DFT results

TaMn2SiC2 (P63/mmc) / r2SCAN (remark: the magnetic order is undecided) / largest atomic magnetic moment 2.49 μ_B / μ0M 0.00 T / absolute value of the spin polarization at EF 0.00 % / energy change from FM to the most stable non-FM ordering -1 meV per magnetic atom
wurtzite-derived Mg2PN3 / AFQMC on cohesion (with the RPA's size correction) / AFQMC cohesive energy 4.65 eV/atom / fraction of the cohesive energy due to electron correlation 43 %
aluminium fluoride (P4_12_12, no. 92) / r2SCAN / mass per unit volume 2.81 g cm⁻³ / E_hull (compound itself excluded from the hull) 230 meV atom⁻¹ / cohesive energy Ec 5.20 eV/atom [lab value: AlF3 (R-3c): cohesive energy 2067.5 kJ/mol (298 K, standard enthalpy of atomisation); AlF3 (trigonal, R-3c): density 3.1 g/cm³]
RuCoO4 (I4_1md, no. 109) / r²SCAN+U / energy by which the lowest altermagnetic ordering is favored over its best non-AM competitor -20.6 meV per magnetic atom
Tl6Se2S (C2/m, no. 12), (10-1) surface / r²SCAN+rVV10 / specific surface energy 0.28 J m-2
GaFeMg (C2/m, no. 12) / r2SCAN / mass per unit volume 5.40 g cm⁻³ / cohesive energy Ec 3.20 eV/atom / N(EF) 0.455 per eV per atom
sodium iodide (P6_3/mmc, no. 194) / r2SCAN / shear modulus μ 10 GPa / E 24 GPa [lab value: NaI (Fm-3m): Young's modulus 22 GPa; NaI (cubic, Fm-3m): shear modulus 8.5 GPa (polycrystal, 293 K)]
Ni4PdPt (Amm2) / r2SCAN / mass per unit volume 12.14 g cm⁻³ / E_hull (compound itself excluded from the hull) 30 meV atom⁻¹ / cohesive energy Ec 4.77 eV/atom / N(EF) 1.24 per eV per atom